Computed values

| Crystal | Case | Functional | Shortest In-P bond distance [angstrom] | Largest bond length d(In–P) [angstrom] | Length of the In-O bond to the adsorbed species [angstrom] |
|---|---|---|---|---|---|
| clean InP(110) slab | surface In atom (bonded to 3 P, and to O of the adsorbate; 0.4 Å below the adsorbate-free surface's top heavy atom) beside intact adsorbed hexafluoroacetylacetone (enol), areal coverage of 0.68 per square nanometer | r2SCAN+rVV10 | 2.53 | 2.59 | 2.15 |